{"formula": "gaseous InMe(Me-amd)", "case": "name: (N,N'-dimethylacetamidinato)(methyl)indium", "xc": "binary-encounter-Bethe (BEB) theory on G0W0 levels//ωB97X-D3(BJ)", "remark": "not checked against measurements", "electron ionization (EI) cross-section peak energy [eV]": 73}
{"formula": "ferroelectric orthorhombic (Pca2_1) Hf₀.₅Zr₀.₅O₂(111) sandwiched between short-circuited Ir(111) electrodes", "case": "6 cation planes thick, ordered alloy, fcc Ir strained to fit the film, abrupt single-domain model, polarization counted from cubic fluorite, polarized from bottom to top, with one O vacancy just above cation plane 4 from the bottom (by its place in the cubic fluorite), on a site that is fourfold in the bulk, one per 45 Å², neutral cell, planes counted from the interface that the polarization points away from", "xc": "r2SCAN+rVV10", "remark": "not checked against measurements", "Fermi-level-referenced band shift from the defect at cation plane 1 [eV]": -0.08, "Fermi-level-referenced band shift from the defect at cation plane 2 [eV]": -0.21, "Fermi-level-referenced band shift from the defect at cation plane 3 [eV]": -0.37, "Fermi-level-referenced band shift from the defect at cation plane 4 [eV]": -0.21, "Fermi-level-referenced band shift from the defect at cation plane 5 [eV]": -0.29, "Fermi-level-referenced band shift from the defect at cation plane 6 [eV]": -0.11}
{"formula": "near-interfacial V_O defect containing 2 added F atoms, m-HfO₂(001) on a-SiO₂", "case": "1.5 Å into the monoclinic HfO2 from interface 1", "xc": "r2SCAN", "remark": "one site in one model; one charge is only metastable; the same calculation in HSE06 missed its lab check", "trap energy above the monoclinic HfO₂ valence band, 0/-1 transition [eV]": 4.84}
{"formula": "fully oxygen-covered TiN(111), with the O adatoms extending the N sublattice and a third of them carrying H", "case": "surface O atom (bonded to 3 Ti, and to Ti of the adsorbate; level with the adsorbate-free surface's top heavy atom; one of 3 alike) beside the adsorbed product of the step O-H* + TiCl4 → O-TiCl3* + HCl, coverage 1.08 per nm²", "xc": "r2SCAN on r2SCAN+rVV10 geometries", "remark": "an idealized termination; the product may have lower forms", "initial-state Bader charge of O (no core hole) [e]": -1.28, "q_Bader(O) with the core hole (hole charge included) [e]": -0.84}
{"formula": "diffusion of subsurface F toward the Mo(111) surface", "case": "the most weakly bound atom of an adsorbed layer of 5.8 F atoms/nm² (3 per cell), with the others left on the surface, from its most stable site 2.15 to 4.3 Å deep to that up to 2.15 Å deep", "xc": "BEEF-vdW on rescaled rev-vdW-DF2 geometries", "remark": "not checked against measurements", "overall activation energy (no ZPE) [eV]": 0.32}
{"formula": "amorphous SiO2 of ordinary density, built by bond switching", "case": "reaction Si-O + H2 → Si-H + H-O of one molecule with one Si-O bond, at one 1.61 Å bond picked as typical, with the attacked Si bonded to 4 O, and the leaving O to 2 Si at an angle of 146° to the bond", "xc": "r2SCAN on r2SCAN+rVV10 geometries", "remark": "the same calculation in r2SCAN+rVV10 missed its lab check on reaction energies; the glass is a bond-switching model", "overall reaction energy from the free gas molecule and guest-free glass to the product (negative if downhill) [eV]": 1.66}
{"formula": "InAlP2 (P-4m2) with C on 1.56% of the P sites (3.4×10²⁰ cm⁻³)", "case": "ordered alloy, periodic array of neutral dopants, at the undoped r2SCAN lattice, no spin-orbit coupling", "xc": "TASK on r2SCAN geometries", "remark": "not checked against measurements; the band edge that is followed isn't the host's outermost in this method", "computed band gap of the pristine host [eV]": 2.574}
{"formula": "Si dangling bond (three O back bonds) near the SiO₂/Si(001) interface (model 2)", "case": "2.6 Å into the amorphous SiO2 from interface 1, total charge 0, reaction: Si• + NH3 → Si-NH2 + H", "xc": "r2SCAN", "remark": "one path at one site in one model; the bonds that change differ from those named; the released atom ends up bonded, not free; only one step of a longer route, starting from an intermediate; not checked against measurements", "reverse reaction barrier [eV]": 0.90}
{"formula": "amorphous InGaZnO₄ slab bearing 6.9 OH per square nanometer of surface", "case": "band of the antisymmetric C-H stretch of CH3 bonded to C (mixed with the antisymmetric C-H stretch of CH2 bonded to C and Zn; 3 modes per cell) at the reacting site before the step O-H* + O-ZnEt* → (O)2Zn* + C2H6 (earlier: ZnEt2 binds at O-H and loses Et as C2H6), 1.2 nm² cell", "xc": "rev-vdW-DF2", "remark": "one small patch, and a learned potential made the glass", "mean bond length ⟨r⟩ of the stretching bonds [Å]": 1.103}
{"formula": "clean (101̄0) surface of AlN", "case": "O atom (in C6O5W; bonded to C; 5.2 Å above the adsorbate-free surface's top heavy atom; one of 2 alike) of reacted W(CO)6 (split into C6O5W (on Al and N) and O (on Al)), coverage 1.08 per nm²", "xc": "r2SCAN+rVV10", "remark": "other products may be lower", "O–C bond length [Å]": 1.14}
{"formula": "Co", "sg": "P63/mmc", "case": "in tension along [0001], other stresses relaxed", "xc": "PBEsol", "remark": "past the first instability in PBEsol", "tensile Cauchy stress σ at a strain of 12.5% [GPa]": 33.6, "tensile Cauchy stress σ at a strain of 15% [GPa]": 36.7, "tensile Cauchy stress σ at a strain of 17.5% [GPa]": 38.8, "tensile Cauchy stress σ at a strain of 20% [GPa]": 40.1, "tensile Cauchy stress σ at a strain of 22.5% [GPa]": 40.6, "tensile Cauchy stress σ at a strain of 25% [GPa]": 40.8}
{"formula": "the reaction Hf(NH)Cl2* + H* → Hf(NH)Cl* + HCl* on Hf/N-terminated HfN(100)", "xc": "RPBE//rev-vdW-DF2", "remark": "the path's real top is probably higher; a lower minimum lies just before the saddle; only an estimate, as no saddle converged; a reactant or product has no intact minimum", "energy barrier measured from the isolated adsorbed reactants [eV]": 2.76}